- gaseous tetramethoxygermane (Ge(OMe)4), Ge atom (bonded to 4 O), isolated gas-phase molecule: r2SCAN+rVV10 Ge–O bond length 1.75 angstrom